{"formula": "bare Cu(111)", "case": "reaction [C6H5N]H* + RuO4 → [C6H5N]ORuO2(OH)* at a full inhibitor layer of aniline (bound by aniline → C6H6N* + ½ H2; 5.4 per nm²), less one molecule per cell,, 1.48 nm² cell, gas at 10 Pa", "xc": "transition-state theory on r²SCAN+rVV10", "remark": "not checked against measurements; the adsorbed precursor is ionized, so this holds only at about one per cell; with estimated vibrations", "log10 of the prefactor of the reaction from the adsorbed state in s⁻¹ at 250 °C": 11.6}